DFT results

aqueous [Ba(C3H2O4)(H2O)8], tricapped trigonal prismatic, singlet, ligand bound by 1 carboxyl O; ligand, in any protonation state: malonate / B3LYP-D4/C-PCM with no outer waters / Ba–O_carboxyl bond distance 2.729 Å / shortest Ba–Ow bond distance 2.793 Å / d_max(Ba–OH2) 2.928 Å
[Ba(C2O4)(OH)(H2O)6]⁻(aq), distorted dodecahedral, singlet, ligand bound by 1 carboxyl O; ligand, in any protonation state: oxalate / B3LYP-D4/C-PCM with no outer waters / Ba–O_carboxyl bond distance 2.761 Å / r(Ba-OH) 2.647 Å / shortest Ba–Ow bond distance 2.786 Å / d_max(Ba–OH2) 2.986 Å